Calculated properties

Task: estimate the band alignment (HSE06, as a correction to r2SCAN) result for the (11-20) rhombohedral perovskite LaAlO<sub>3</sub> surface (remark: about 1.3 eV less on a face of like energy).
Answer: valence-band discontinuity ΔE<sub>v</sub> seen by holes from cubic SiC (HSE06 hybrid functional) 0.94 eV and HSE06 barrier height min(Φ<sub>e</sub>, Φ<sub>h</sub>) from SiC (cubic) for the most stable surface orientation 0.94 eV

Task: estimate the band alignment (HSE06, as a correction to r2SCAN) result for the (100) Nd2 O7 Si2 surface in P-1 (against: SiC) (remark: about 0.3 eV more on a face of like energy; 4f levels left out).
Answer: valence-band discontinuity ΔE<sub>v</sub> seen by holes from cubic SiC (HSE06 hybrid functional) 1.79 eV and HSE06 barrier height min(Φ<sub>e</sub>, Φ<sub>h</sub>) from SiC (cubic) for the most stable surface orientation 1.79 eV